DFT results

Formula & Symmetry & System & Method & Distance from the Au atom to its nearest neighbour, S (charge +1) [Å] & Distance from the Au atom to its nearest neighbour, Ge (charge -1) [Å] \\
\hline
ordered GeSe$_{0.25}$S$_{0.75}$ & P$\bar{1}$ & point defect Au$_\text{i}$, chemically ordered alloy & DD-RSH-CAM & 2.35 & 2.42 \\